First-principles data

double perovskite LiLa2NbO6 (uniaxially strained by -0.5% along [001]) was studied in MS2, where its calculated lowest direct band-gap energy E_dir equals 3.835 eV.